| crystal | system | method | remark | result |
|---|---|---|---|---|
| InGaZnO4 (amorphous, quench rate = 3 K/ps) | O atom (bonded to 2 In, 1 Ga and 1 Zn; 3.35 Å from the defect) at an O vacancy (charge 0; the missing O was bonded to 1 In, 1 Ga and 1 Zn; nearest metals Ga at 1.5 Å, Zn at 1.8 Å, In at 1.8 Å, In at 3.4 Å and Zn at 3.4 Å) | r²SCAN | such values missed their lab check; a learned potential made the glass | ¹⁷O quadrupolar coupling constant C_Q 3.07 MHz; asymmetry parameter η of the electric field gradient tensor 0.60 |
| amorphous GaZnO_x (Ga/Zn = 1/5) | O atom (bonded to 1 Ga and 3 Zn; 3.53 Å from the defect) at interstitial H (charge -1; as a hydroxyl; nearest metals Zn at 2.2 Å, Ga at 2.3 Å, Zn at 2.5 Å, Zn at 2.6 Å and Zn at 2.7 Å) | r²SCAN | such values missed their lab check; a learned potential made the glass; metals trap two of the electrons, and in HSE06 such forms are almost never as stable as charge +1; includes a lasting rearrangement of the glass | ¹⁷O quadrupolar coupling constant C_Q -2.88 MHz; asymmetry parameter η of the electric field gradient tensor 0.60 |
| amorphous GaZnO_x (Ga/Zn = 1/1) | O atom (bonded to 2 Ga and 2 Zn at 1.83 to 2.38 Å), defect-free, melt-quenched sample 2 | LAK on r2SCAN geometries | such values missed their lab check; a learned potential made the glass | ¹⁷O quadrupolar coupling constant C_Q 3.38 MHz |
| amorphous In-Ga-Zn-O (In:Ga:Zn = 3:1:2) | O atom (bonded to 1 In, 1 Ga and 2 Zn; 2.79 Å from the defect) at an O vacancy (charge +2; the missing O was bonded to 1 In and 3 Zn; nearest metals Zn at 2.2 Å, In at 2.3 Å, Zn at 2.5 Å, Zn at 2.5 Å and Zn at 3.4 Å) | LAK on r2SCAN geometries | such values missed their lab check; a learned potential made the glass | ¹⁷O quadrupolar coupling constant C_Q 2.21 MHz |
| amorphous GaZnO_x (Ga/Zn = 1/2) | O atom (bonded to 4 Zn; 3.82 Å from the defect) at an O vacancy holding two H (charge +2; as one H on metal and a hydroxyl; the missing O was bonded to 2 Ga and 1 Zn; nearest metals Ga at 1.8 Å, Ga at 1.9 Å, Zn at 2.3 Å, Zn at 2.7 Å and Zn at 3.6 Å) | HSE06 on r2SCAN geometries | such values missed their lab check; a learned potential made the glass; the sign means little, as η is near 1 | ¹⁷O quadrupolar coupling constant C_Q -2.89 MHz |
| amorphous In-Ga-Zn-O (In:Ga:Zn = 2:2:1) | O atom (bonded to 2 In and 1 Ga; 3.64 Å from the defect) at interstitial H (charge +1; as a hydroxyl; nearest metals Zn at 2.4 Å, In at 2.6 Å, In at 2.7 Å, Zn at 2.8 Å and Ga at 2.9 Å) | LAK on r2SCAN geometries | such values missed their lab check; a learned potential made the glass | ¹⁷O quadrupolar coupling constant C_Q 3.76 MHz |
| amorphous Ga2O3 | O atom (bonded to 3 Ga at 1.86 to 1.89 Å) (the 2nd highest in coupling of 3 such), defect-free, quenched sample 1 | r2SCAN with semicore states | such values missed their lab check; a learned potential made the glass | ¹⁷O quadrupolar coupling constant C_Q 5.99 MHz |
| amorphous In-Ga-Zn-O (In:Ga:Zn = 1:1:4) | O atom (bonded to 2 Ga and 1 Zn at 1.86 to 2.06 Å), defect-free, melt-quenched sample 1 | r2SCAN with semicore states | such values missed their lab check; a learned potential made the glass | ¹⁷O quadrupolar coupling constant C_Q 4.36 MHz |